Computed values

Within HSE06-D3(BJ)//r2SCAN+rVV10, the reaction Al(Me2amd)* + F* + H(Me2amd)(g) → Al(Me2amd)2* + HF(g) (Me2amd = N,N'-dimethylacetamidinate) at a top Al atom (originally bonded to 5 F) on glassy AlF₃ (1.39 nm² cell) (remark: not checked against measurements; one site of one small amorphous model) is found to have a ΔE_rxn for the ligand-uptake step of -0.16 eV. Within ωB97M-V//r2SCAN+rVV10, the reaction Al(acac)2* + Hacac(g) → Al(acac)3* + H* (on O) at a top Al atom (originally bonded to 3 O) on clean amorphous Al₂O₃ surface (1.11 nm² cell) (remark: not checked against measurements; a state may be metastable; crowded by its periodic images; one patch of a glass that a learned potential made) is found to have a ΔE_rxn for the ligand-uptake step of -1.40 eV.